Calculated properties

LDA predicts that RP-structured Sr₂TiO₄ (-0.5% biaxially strained (001) film, I4/mmm structure, axes as in the high-symmetry RP parent cell, a ≤ b) (remark: the same calculation in PBEsol on the r2SCAN+rVV10 structure missed its lab check) has a clamped-ion permittivity ε_∞,a of 5.16, an electronic dielectric constant ε_∞ along b of 5.16 and a c-axis electronic dielectric constant of 4.84.
optB88-vdW//rev-vdW-DF2 gives CCHCHC* on TiSi₂(131) (C54 phase, Si/Ti termination, cell with a < b < c) (remark: the same calculation in rev-vdW-DF2 missed its lab check) a formation energy referenced to gas-phase CH₄ and H₂ of 4.25 eV.
rev-vdW-DF2//r2SCAN+rVV10 gives the reaction Ru(C6H6)(chd) → C12H13Ru* + H* (by C-H scission; Ru(C6H6)(chd) = (benzene)(1,3-cyclohexadiene)ruthenium) at a full inhibitor layer of acetylacetone (enol) (bound by Hacac → C5H7O2* + ½ H2; 2.5 per nm²), less one molecule per cell, on bare Ru(0001) surface (surface cell area 1.57 nm²) (remark: not checked against measurements; a spectator ligand has slipped on or left its metal; its electronic state is in doubt) an energy change of reaction from isolated reactants to adsorbed products of -0.25 eV.
r2SCAN gives an Alᵢ center in Ni₅Al₃ in Cmmm (with b the longer of the a and b axes) (remark: this method missed its lab check on diffusion in compounds; its lowest form is Al on Ni's site plus Ni interstitial; a lower path may exist) a migration energy along b, referenced to the lowest-energy metastable state on the migration path of 0.41 eV, an activated-state energy for defect transport in the b direction, measured from the unreconstructed structure of 1.03 eV, a migration barrier along c of 1.51 eV, an activation energy for diffusion along c (formation + migration), stoichiometric crystal at 300 °C of 5.59 eV, an activation energy for c-axis migration, measured from the lowest-lying metastable configuration on the path of 0.41 eV and an activated-state energy for defect transport in the c direction, measured from the unreconstructed structure of 1.03 eV.
r2SCAN + one-dimensional multiphonon theory with HSE06 coupling predicts that the Hᵢ-Fᵢ complex in m-HfO₂ (N↑ − N↓ equivalent to 1 μB at q = +1 and 0 μB at q = 0) (remark: the host also self-traps holes; from an extrapolated curve; near or past the s-wave limit, so it only shows fast capture; such values missed their lab check badly, and real capture can be far faster) has a direct MPE hole capture cross section at 300 K (initial charge 0) of 3.6e-17 cm².
ωB97M-V without VV10//ωB97X-D3(BJ) gives gaseous Hf(NHMe)(OMe)3 (name: trimethoxo(methylamido)hafnium) (remark: not checked against measurements) a static electronic polarizability (α_xx + α_yy + α_zz)/3 of 17.3 Å^3.
r2SCAN + SOC predicts that HfOs in Pm3̄m (r2SCAN-relaxed structure) has a specific Sharvin conductance, (001) plane of 0.240 ×10¹⁵ S/m², a specific Sharvin conductance, (110) plane of 0.242 ×10¹⁵ S/m² and a specific Sharvin conductance, (111) plane of 0.243 ×10¹⁵ S/m².
a collision-limit estimate on ωB97M-V//PBE0-D3(BJ) predicts that the gas-phase reaction Ga(NH2) → Ga + NH2 (remark: not checked against measurements) has a log10(k∞,max/s⁻¹) at 200 °C of -23.7, a log10(k∞,max/s⁻¹) at 300 °C of -16.8 and a log10(k∞,max/s⁻¹) at 400 °C of -12.0.
PBEsol gives polar orthorhombic ZrO₂ (No. 29) with 3.12% of the anions replaced by N and 1.56% of the O sites vacant to balance charge ((001) film, ε_biaxial = 0%, Zr₃₂O₆₁N₂ per cell) (remark: not checked against measurements) a calculated energy gap (counting any defect levels) of 3.3 eV.
harmonic transition-state theory on r2SCAN+rVV10//rev-vdW-DF2 gives the surface reaction Mo(NH₂)I(ads) → MoI(ads) + NH₂(ads) on Mo/N-terminated β-Mo₂N(001) (remark: the same calculation in rev-vdW-DF2 missed its lab check on barriers; the program warned about an electronic state) a base-10 logarithm of the forward reaction rate constant in s⁻¹ at 200 °C of 1.0, a base-10 logarithm of the forward reaction rate constant in s⁻¹ at 300 °C of 3.1 and a base-10 logarithm of the forward reaction rate constant in s⁻¹ at 400 °C of 4.6.
DD-RSH-CAM gives Nb on Sn's site in rutile SnO2 in P42/mnm (remark: this method missed its lab check on levels) a zero-phonon line for hole capture in charge state 0 of 3.99 eV, a Franck–Condon relaxation energy on hole trapping by the 0 charge state of 0.91 eV, an average phonon energy ⟨ħω⟩ for hole trapping at a defect of charge 0 of 82 meV, a lower bound on the Huang–Rhys factor S for hole capture in charge state 0 of 11.1, a classical activation energy for non-radiative capture of a hole by the defect with charge 0 of 2.59 eV and a luminescence band maximum for radiative capture of a hole by the defect with charge 0 of 3.07 eV.
PBE0-D3(BJ)//ωB97X-D3(BJ) predicts that the gas-phase dissociative ionization e⁻ + PCl2(OiPr) → PCl2⁺ + OiPr + 2 e⁻ (remark: not checked against measurements) has a thermochemical onset at 0 K of 12.32 eV.
rev-vdW-DF2//r2SCAN+rVV10 predicts that MoO2Cl2 adsorbed on a full inhibitor layer of CF3COOH (bound by CF3COOH + NH2* → C2O2F3* + NH3; 3.4 per nm²), less one molecule per cell, on amorphous Si3N4 with 4.3 NH2 and 4.3 NH per nm² (1.16 nm² cell) (remark: not checked against measurements; one patch of a glass that a learned potential made; the slab has a lower form) has an adsorption energy for molecular (undissociated) adsorption, negative if favorable of -0.78 eV.
scalar-relativistic PBE0 predicts that an isolated pair of neutral Co and Cd atoms (lowest electronic state found, head-on collision, by centre-of-mass energy) (remark: not checked against measurements) has a minimum internuclear distance at a collision energy of 1000 eV of 0.610 angstrom and a minimum internuclear distance at a collision energy of 3000 eV of 0.4375 angstrom.
r2SCAN+rVV10 gives an isolated slab with 4 metal-atom layers built from bulk ferroelectric Pca21 ZrO₂ in the (011) orientation (polar axis [001], positive face: F⁻ added, negative face: O → F, 1 each per 38 Å²) (remark: the same calculation in HSE06 missed its lab check; the k-mesh can miss a band edge) an ionisation potential from the bulk valence band maximum at the positively polarised face of 8.43 eV and a bulk-based ionization potential (IP) of the negative polar face of 6.63 eV.
PBEsol on HSE06 geometries gives an Oᵢ center in α-Al₂O₃ in R3̄c (-1 charge state, S = 1/2, symmetry close to C2) (remark: this charge is never the stable one) a spin population summed over all Al atoms of 0.00 electrons and a spin population summed over all O atoms of 1.00 electrons.
r2SCAN-D4//PBE0-D3(BJ) predicts that the gas-phase reaction [InH2Cl]2 → 2 InH2Cl (remark: not checked against measurements) has an enthalpy of dissociation at 298 K of 135.3 kJ/mol.
r2SCAN+rVV10 predicts that Ag_4 supported on non-terminated Si(100) with a p(2×2) buckled-dimer structure (most favorable adsorption geometry found, cluster unreacted with the surface) (remark: this method missed its lab check) has an excess energy per atom relative to the bulk metal of 0.27 eV, a cohesive energy per atom of the adsorbed cluster, including its bonding to the surface, vs. free atoms (positive = bound) of 2.90 eV and a splitting energy into 2-atom + 2-atom adsorbed clusters of 0.09 eV.
r2SCAN+rVV10 gives the reaction Ru(CO)3(tmm·H)* + H2 → Ru(CO)2(tmm·H)(H2)* + CO on a-Ta₂O₅ (4.7 OH/nm²) after the reaction O-H* + Ru(tmm)(CO)₃ → O-Ru(CO)₃(tmm·H)* (surface cell area 1.27 nm²) (remark: one patch of a glass that a learned potential made; the slab has a lower form) a Ru–H bond length of the newly formed bond in the product of 2.02 angstrom.
ωB97M-V//ωB97X-D3(BJ) gives the gas-phase ligand exchange CoCp(CO)2 + AlH3 → CoH(CO)2 + AlH2Cp (remark: not checked against measurements; one step's saddle wasn't found in DFT) an enthalpy change at 298 K from the separated reactants to the singlet activated complex of step 2 of 2 of 5.0 kJ/mol.
DD-PBE0 on HSE06 geometries predicts that a Ti_Si center in Si₂N₂O in Cmc2₁ (charge -1, spin 1/2, about C1 symmetry, nucleus: Ti with 1 O at 1.84 Å and 3 N at 1.95 to 1.97 Å, part of the defect and with the most spin) has a net spin within the atom's Voronoi cell of 0.882 electrons.
RPBE//r2SCAN+rVV10 gives the reaction OH(surface) + 1/2 Cl2(g) → Cl(surface) + 1/2 O2(g) + 1/2 H2(g) on hydroxyl-covered MgO(111) with a starting bridging OH coverage of 13.1 nm⁻², after ligand exchange of 3.3 OH per nm² for Cl (0.92 nm² supercell) (remark: not checked against measurements) a mean energy change of the reaction on going from zero to this coverage of 1.35 eV.
LAK on r2SCAN geometries gives a Ga atom (bonded to 4 O; 3.71 Å from the defect) at interstitial H (charge +1; as a hydroxyl; nearest metals Ga at 2.4 Å, Ga at 2.5 Å, In at 2.7 Å, Ga at 2.8 Å and Ga at 3.0 Å) in a-In-Ga-O (cation ratio In:Ga = 1:5) (remark: such values missed their lab check; a learned potential made the glass) a C_Q(⁷¹Ga) of -12.8 MHz.
r2SCAN predicts that 3C-SiC (F-43m) containing 3.0×10²¹ cm⁻³ of substitutional Ge_C (6.25% of the C sublattice) (neutral dopants in a periodic supercell, undoped r2SCAN lattice parameters, without SOC) (remark: not checked against measurements; the conduction band edge is ill-defined) has an energy shift on doping of the lowest component of the split conduction band minimum of -0.441 eV, an unfolded spectral weight of the lowest component of the split conduction band minimum of 31 %, a shift with doping of the next-to-lowest level of the split conduction band minimum (CBM) of 0.118 eV and a spectral weight of the second-lowest sublevel of the split CBM of 65 %.